Computed values

crystal, space group, system, method, result
PtSi2O4, P21/c, "-3% [100] uniaxial strain, lateral dimensions fixed", rev-vdW-DF2, mean electron mass 0.68 m_e
ordered TaMo0.5W0.5SiC3, Cm, "(001) biaxial strain, ε = +1.2%", HISS, computed band gap 0.00 eV